Calculations on the Ba$_2$CoB$_2$O$_6$(100) surface in #12 (film thickness 8.3 Å) with r2SCAN+rVV10 (remark: not the ground state) yield a conduction band minimum below the vacuum level of 1.53 eV.
With BLYP, we obtain for the ilmenite-type calcium stannate(11$\bar{2}$0) surface (film thickness 5.5 Å) a conduction band minimum below the vacuum level of 3.22 eV.
With r2SCAN, we obtain for the Pb$_4$SnSe$_5$(100) surface in #12 (film thickness 12.4 Å) a conduction band minimum below the vacuum level of 3.69 eV.
With HSE06, we obtain for the (11-20) surface of CsIrS2 in P63/mmc (9.4 Å film) a conduction band minimum below the vacuum level of 1.97 eV.
Calculations on the HfZrN$_2$O(100) surface in #107 (film thickness 6.0 Å) with r2SCAN yield a conduction band minimum below the vacuum level of 2.05 eV.
With optB88-vdW, we obtain for the CsAuC$_2$(110) surface in #123 (film thickness 6.7 Å) a conduction band minimum below the vacuum level of 2.64 eV.
With LDA, we obtain for a 2D sheet of Sc$_2$SbAsSTe$_5$ (remark: doubtful) a conduction band minimum below the vacuum level of 4.93 eV.
Calculations on the cadmium diarsenide(100) surface in #33 (film thickness 10.3 Å) with HISS yield a conduction band minimum below the vacuum level of 3.24 eV.
With SG4, we obtain for the Cs$_2$MoO$_2$S$_2$(001) surface in #15 (film thickness 13.1 Å) a conduction band minimum below the vacuum level of 2.84 eV.
Calculations on the half-Heusler lithium zinc arsenide(110) surface in #216 (film thickness 8.3 Å) with PBEsol yield a conduction band minimum below the vacuum level of 3.04 eV.
Calculations on the CaBiO$_2$Cl(010) surface in #11 (film thickness 6.1 Å) with PBEsol yield a conduction band minimum below the vacuum level of 2.22 eV.
Calculations on a sheet of AlSiTe in R-3m (2 layers) with rVV10 yield a conduction band minimum below the vacuum level of 3.62 eV.